First-principles data

the dissociation of adsorbed AlH3(N(CH3)3) into adsorbed AlH3 and adsorbed N(CH3)3 on Cu(111) was studied in r²SCAN+rVV10//rev-vdW-DF2 (remark: the same calculation in rev-vdW-DF2 missed its lab check; it probably has a faster way to split), where its energy barrier for the surface reaction from the adsorbed initial state equals 0.79 eV and its transition-state level on the energy profile, with the gas-phase reactant as zero equals -1.21 eV.

Me-amd loss from adsorbed Al(Me-amd)(C2H5)2, giving Al(C2H5)2* + Me-amd*, on Al/Rh-terminated RhAl(110) (Me-amd: N,N'-dimethylacetamidinate) was studied in optB88-vdW//rev-vdW-DF2 (remark: the same calculation in rev-vdW-DF2 missed its lab check; only an estimate, as no saddle converged; the top lies below the separated reactants or products), where its energy barrier for the surface reaction from the adsorbed initial state equals 0.15 eV and its transition-state level on the energy profile, with the gas-phase reactant as zero equals -1.68 eV.

Within RPBE//rev-vdW-DF2, the reaction cyclo[CH(SiH2)CHCHCHCH]* → cyclo[CH(SiH)CHCHCHCH]* + H* on Si-terminated TiSi(210) (axes b < c < a) is found to have an energy barrier for the surface reaction from the adsorbed initial state of 0.32 eV.

Within RPBE//rev-vdW-DF2, CH2CHCHCCH2* → CH2CCHCCH2* + H* on Mo(111) is found to have an energy barrier for the surface reaction from the adsorbed initial state of 0.58 eV and a transition-state level on the energy profile, with the gas-phase reactant as zero of -1.56 eV.